formula	space group	system	method	remark	result
RbBeCl3	Cmc21	(010) surface, 6.9 Å film	HSE06	-	ionization potential 7.59 eV
TaW3	Immm	(010) surface, 4.5 Å film	PBEsol	-	E_vac − EF 4.67 eV
LaOAt	-	S atom occupying an O lattice site (S(O)) in a sheet, substituted fraction x = 1/8	HSE12	-	CBM depth below vacuum 2.21 eV
SrBa3N2FBr	Pm, No. 6	-	PBEsol	-	volume 24.1 Å^3/atom
GeAsSe	C2/m	sheet, 1 layer	rVV10	-	calculated bandgap energy 0.35 eV
Pt3Mg(1 1 1) surface	Pm-3m, No. 221	11.3 Å slab	HSE06	doubtful: it includes the strain energy of another functional's geometry	γ_surf 1.61 J m⁻²
CdSeO4(1 0 0) surface	Pmn21, No. 31	9.9 Å slab	HSE06@PBE	-	calculated direct gap Eg,dir 4.304 eV
Mo5Si3	C2/c, No. 15	Ga atom occupying a Si lattice site (Ga(Si)) (next to 8 Mo and 2 Si), substituted fraction x = 1/12	r2SCAN	-	density of states N(E) averaged over approximately EF ± 0.4 eV 0.598 states/eV per atom
Ag3Pd2Mg3	P-62m, No. 189	neutral H at an interstitial site (H(i)), 24-atom host supercell, chemical potentials taken from the elemental phases	MS-B86bl	doubtful: it includes the strain energy of another functional's geometry	ΔEf 0.34 eV
MoSc3N4(1 1 0) surface	P2/c, No. 13	7.9 Å slab	HSE06	-	calculated bandgap energy 0.54 eV
BiSbOS2	P4/nmm, No. 129	P atom occupying a S lattice site (P(S)) (1-fold site), dopant: P, 25%	PBEsol+SOC	doubtful: the moment doesn't fit the electron count, so bands are partly filled on this k-mesh	total spin moment per cell 0.649 μB; largest local magnetic moment (spin contribution) 0.177 μB; maximum on-site orbital magnetic moment (absolute value) 0.018 μB
Ni9PdHf2	P4/mmm, No. 123	neutral Ni vacancy defect (Vac(Ni)) (site 3 of 4), 48-atom host supercell, chemical potentials taken from the elemental phases	r²SCAN+rVV10	doubtful: it includes the strain energy of another functional's geometry	ΔEf 1.63 eV
RuCuAl2	Fm-3m	(110) surface, 8.4 Å film	r²SCAN+SOC	doubtful: it includes the strain energy of another functional's geometry	γ_surf 1.55 J m⁻²
Mo3Ti	Immm, No. 71	-	HSE06	doubtful: it includes the strain energy of another functional's geometry	heat of formation -0.12 eV per atom
Al3Ni2Ru3Ti2	C2/m, No. 12	-	r2SCAN	-	volume 13.2 Å^3/atom
Ni3Pt2Co3	Pmmm, No. 47	-	PBEsol	-	volume 11.7 Å^3/atom
MoPt3Cu2	P4/mmm	-	PBEsol	-	density of states N(E) averaged over approximately EF ± 0.4 eV 0.660 states/eV per atom
Ca2RhF8	C2/m	(001) surface, 12.7 Å film	HSE12s	doubtful: this k-mesh is coarse for a metal	ionization potential 8.55 eV
TaBa3NaO6	R-3c, No. 167	Ge atom occupying a Ta lattice site (Ge(Ta)), substituted fraction x = 1/4	r2SCAN	-	ΔE_sub 7.19 eV
FeHgC4N4S4	I-4, No. 82	B atom occupying a C lattice site (B(C)), dopant: B, 12.5%	HSE06	doubtful	calculated maximum gap around the Fermi energy 1.702 eV
Ga7AlN5As3	Cm	neutral As vacancy (site 3 of 3), 32-atom cell	PBEsol	doubtful: it relaxed to a cell whose proportions differ from the given one's by over 8%	density of states N(E) averaged over approximately EF ± 0.4 eV 0.136 states/eV per atom
Ru2MoZr3Si3	Cm, No. 8	neutral Zr vacancy defect (Vac(Zr)) (site 1 of 2), supercell of 27 atoms	r2SCAN	-	density of states N(E) averaged over approximately EF ± 0.4 eV 0.519 states/eV per atom
ZrSrBaS2Te2	Cmcm, No. 63	-	BLYP	doubtful: the gap is so narrow that the bands may be crossed or inverted	calculated bandgap energy 0.02 eV
ZnCaP(1 0 0) surface	C2/m, No. 12	9.6 Å slab	r2SCAN	-	avg. NN distance rNN 2.585 Å; film thickness (nucleus to nucleus) 7.519 Å; shortest nearest-neighbor distance 2.399 Å